First-principles data

At the optB86b-vdW level, RuHf₂ [P4/mmm] shows a mean atomic volume of 18 A^3/atom.
At the DFT (LDA) level, NbAlO₄ [Cmmm] shows a formation energy per atom of -3.2 eV/atom.
According to HISS, Al₂La₂Se₃S [Pm] (remark: doubtful: the cell and its end members may not have kept one structure) has an enthalpy of mixing ΔH_mix from the Pmn21 end members LaAlSe₂ and LaAlS₂ of 10.68 meV/atom.
At the hybrid DFT (HSE06) level, AgAu₃Sc₂ [P4mm] shows a mean atomic volume of 18 A^3/atom.
At the DFT (r2SCAN) level, wurtzite CdS [P63mc] (+2% uniaxial strain along [0001]) shows a strain-induced change in total energy of 1.866 meV/atom and a stress along the uniaxial loading direction (positive for tension) of 1.327 GPa.
According to PET-OMat-S (machine-learned potential), CrFePt2Pd2Cu2 [C222] (remark: not the ground state) has a B_0 of 171 GPa.
At the PBEsol+D3(BJ) level, stannite-type InZn₂CuS₄ (+2.4% uniaxial strain along [110]) (remark: without LO-TO splitting) shows an ω_max(Γ) of 351 cm⁻¹.
At the PET-OMat-S (machine-learned potential) level, Ga₂Ni₂MgLa [P-3m1] (at 3 GPa) shows a lowest optical-branch frequency at the BZ center (negative for an imaginary mode) of 83.82 cm⁻¹.
At the hybrid DFT (HSE06) level, Ta₄SiC₂Sb [P-6m2] (remark: doubtful: it includes the strain energy of another functional's geometry) shows a formation energy per atom of -0.5 eV/atom.
According to r2SCAN+rVV10, GaSbSeTe₂ [C2/m] has a formation energy per atom of -0.3 eV/atom.
According to DFT (PBEsol), wolframite-type VInO₄ has an ε(0) of 33.
According to DFT (PBEsol), In₂ScAg₃Te₆ [C2] has a mean atomic volume of 33 A^3/atom.
At the r2SCAN+D3(BJ) level, CdCN₂ [R-3m] (remark: without LO-TO splitting) shows an ω_max(Γ) of 2052 cm⁻¹.
At the DFT (LDA) level, CaSe₂ [C2/c] shows a formation energy per atom of -1.3 eV/atom.
At the MACE-MPA-0 (machine-learned potential) level, PbBeN₂ [I-42d] (remark: without LO-TO splitting) shows an ω_max(Γ) of 595 cm⁻¹.
According to DFT (r2SCAN), ZnBeSi₂As₄ [I-42m] (remark: without LO-TO splitting) has an ω_max(Γ) of 526 cm⁻¹.
At the SevenNet-0 (machine-learned potential) level, Cr₃Si [Fm-3m] (-0.8% uniaxial strain along [001]) shows a strain-induced change in total energy of 0.244 meV/atom and a stress along the uniaxial loading direction (positive for tension) of -0.869 GPa.
At the DFT (PBEsol) level, Sc₆Mg₂NO [Fm-3m] shows a polycrystalline longitudinal sound velocity of 7.440 km/s, a polycrystalline transverse sound velocity of 4.492 km/s and a Debye temperature from elastic constants of 566.8 K.
At the r2SCAN+D3(BJ) level, Be2HgSSe2 [Cmc21] (remark: doubtful: it includes the strain energy of another functional's geometry) shows a formation energy per atom of -0.7 eV/atom.
At the TM level, Al₂S₃ [C2/m] shows a mean atomic volume of 18 A^3/atom.
At the DFT (r2SCAN) level, ZnBeTe₂ [Pmn2₁] (-2.4% uniaxial strain along [001]) shows a mean atomic volume of 25 A^3/atom.
At the DFT (r2SCAN) level, NiRu₅ [P-6m2] (on the lattice of Ru5Pt) shows a room-temperature resistivity of 14 μΩ-cm.
According to DFT (r2SCAN), Ba2Cu2Cd2S5 [C2/m] (-2% uniaxial strain along [001]) has a lattice constant a of 14.71 Å, a unit cell dimension b of 4.114 Å, a lattice parameter c of 9.021 Å, a density of 5.189 g/cm³, a mean NN distance of 2.522 Å and a minimum first-shell coordination distance d_min of Cu of 2.279 Å.
According to DFT (r2SCAN), Ba4SbBiO [I4mm] has a hole conductivity effective mass (directional harmonic mean) of 0.280 mₑ.
At the DFT (r2SCAN) level, CrTa₅ [C2/m] (-1% uniaxial strain along [001]) shows a lattice constant a of 10.31 Å, a unit cell dimension b of 3.209 Å, a lattice parameter c of 6.463 Å, a density of 15.63 g/cm³, a mean NN distance of 2.725 Å and a minimum first-shell coordination distance d_min of Ta of 2.690 Å.
According to DFT (PBEsol), HfTi3P2 [I4mm] has a resistivity–mean free path product in the basal plane of 11.02 10⁻¹⁶ Ω m², a ρ_0λ along c of 36.95 10⁻¹⁶ Ω m², a VRH Poisson's ratio of 0.270, a polycrystalline longitudinal sound velocity of 6.366 km/s, a polycrystalline transverse sound velocity of 3.573 km/s and a Debye temperature from elastic constants of 479.9 K.
At the hybrid DFT (HSE06) level, CaAuAl [P4/nmm] shows a mean atomic volume of 22 A^3/atom.
According to DFT (PBEsol), NaNO2 [Imm2] has a lowest optical-branch frequency at the BZ center (negative for an imaginary mode) of 125.9 cm⁻¹.
According to PET-MAD-S 1.6 (machine-learned potential), LaY₅N₆ [C2/m] has a lowest optical-branch frequency at the BZ center (negative for an imaginary mode) of 112.9 cm⁻¹.
According to DFT (PBEsol), Ta₃NaLi₂O₉ [P-3m1] has a computed energy gap of 2.2 eV.
At the SCAN level, GaAl₃P₂AsSb [Pmm2] (remark: doubtful) shows a hole conductivity effective mass (directional harmonic mean) of 0.367 mₑ.
According to DFT (PBEsol), MgCd3Se4 [P-43m] (remark: doubtful) has an ε(0) of 10.